compound  symmetry  system  theory  result
monoclinic Y2RhSi2  C2/m, monoclinic  -  r2SCAN  rms vibrational amplitude of yttrium along a single axis at T = 0 K 0.038 Å; rms vibrational amplitude of rhodium along a single axis at T = 0 K 0.035 Å; rms vibrational amplitude of silicon along a single axis at T = 0 K 0.049 Å
cubic Mg3N2  Ia-3, cubic  -  r2SCAN  heat capacity per unit mass at room temperature 0.930 J/g·K
tetragonal CaCu2O2  I41/amd, tetragonal  -  r2SCAN  ΔHf -1.54 eV per atom
Sr3Al3N5  P-1  holes  HSE06+SOC  600 K Seebeck coefficient when doped to 1e+18 carriers per cubic centimeter 734 μV K⁻¹; 600 K Seebeck coefficient when doped to 1e+19 carriers per cubic centimeter 535 μV K⁻¹; 600 K Seebeck coefficient when doped to 1e+20 carriers per cubic centimeter 337 μV K⁻¹; 600 K Seebeck coefficient when doped to 1e+21 carriers per cubic centimeter 137 μV K⁻¹